a mean-field microkinetic model on rev-vdW-DF2 (worse than guessing on published processes) gives thermal-mode ALD of NbSi2, step 1 Nb(CH3)3Cl2, step 2 SiH2Cl2, on the Si-terminated NbSi2(10-12) growth surface (doses: 10 Pa for 2 s then 100 Pa for 10 s, with 5 s purges) (remark: this model missed its lab check; the model has no sink for the precursor's carbon, so any that stays limits growth; some by-products' volatility is assumed; whether it grows is reversed if a metal atom can join or leave the film with one halogen; saturation is unsure, as dense layers rebuild the surface; no growth of NbSi2, with solid C favoured; that may be false, as this functional puts deposition too far uphill) a net per-cycle Nb growth at 100 °C of 0.00 atoms/nm², a net per-cycle Si growth at 100 °C of 0.00 atoms/nm², a net per-cycle Nb growth at 200 °C of 0.00 atoms/nm² and a net per-cycle Si growth at 200 °C of 0.00 atoms/nm².